Q: What does DFT-PBEsol give for the rubidium potassium gold carbide RbKAu2C4 (#139)?
A: The calculated band gap is 1.89 eV.

Experiment gives MgTe (phase not stated) a band gap of 3.49 eV.
Task: estimate the DD-RSH-CAM result for magnesium telluride (#59).
Answer: calculated band gap 3.72 eV